Within r2SCAN, La3Au2O (space group C2/c, No. 15) is found to have a volume-normalized absorption cross section of a small nanosphere in water (400–700 nm) of 32 μm²/μm³ and a volume-normalized absorption cross section of a small nanosphere in water (700–1350 nm) of 7.7 μm²/μm³.
rock salt lutetium monoselenide (space group Fm-3m, No. 225) was studied in r2SCAN, where its volume-normalized absorption cross section of a small nanosphere in water (400–700 nm) equals 56 μm²/μm³ and its volume-normalized absorption cross section of a small nanosphere in water (700–1350 nm) equals 3.6 μm²/μm³.
inverse Heusler Fe2MnGa was studied in r2SCAN, where its volume-normalized absorption cross section of a small nanosphere in water (400–700 nm) equals 17 μm²/μm³ and its volume-normalized absorption cross section of a small nanosphere in water (700–1350 nm) equals 7.2 μm²/μm³.
Within r2SCAN, Dy7Co4InGe12 (space group P4/m, No. 83) is found to have a volume-normalized absorption cross section of a small nanosphere in water (400–700 nm) of 12 μm²/μm³ and a volume-normalized absorption cross section of a small nanosphere in water (700–1350 nm) of 4.7 μm²/μm³.
MnIrAl2 (space group I4/mmm, No. 139) was studied in r2SCAN, where its volume-normalized absorption cross section of a small nanosphere in water (400–700 nm) equals 15 μm²/μm³ and its volume-normalized absorption cross section of a small nanosphere in water (700–1350 nm) equals 5.3 μm²/μm³.
Within r2SCAN, Pd3Ga (space group I4/mcm, No. 140) is found to have a volume-normalized absorption cross section of a small nanosphere in water (400–700 nm) of 17 μm²/μm³ and a volume-normalized absorption cross section of a small nanosphere in water (700–1350 nm) of 4.7 μm²/μm³.
Within r2SCAN, KHf4CN4 (space group R-3m, No. 166) is found to have a volume-normalized absorption cross section of a small nanosphere in water (400–700 nm) of 12 μm²/μm³ and a volume-normalized absorption cross section of a small nanosphere in water (700–1350 nm) of 13 μm²/μm³.
Within r2SCAN, Sr2RhHfO6 (space group Fm-3m) is found to have a volume-normalized absorption cross section of a small nanosphere in water (400–700 nm) of 2.6 μm²/μm³ and a volume-normalized absorption cross section of a small nanosphere in water (700–1350 nm) of 1.3 μm²/μm³.